Simulation summary

Within rVV10, a gallium dopant on a magnesium site (Ga(Mg)) (6-fold site) in orthorhombic Mg₂SiO₄ (space group #36) (1 of 12 replaced) is found to have a net spin magnetic moment per cell of 0.947 μ_B and a largest atomic spin magnetic moment of 0.382 μ_B.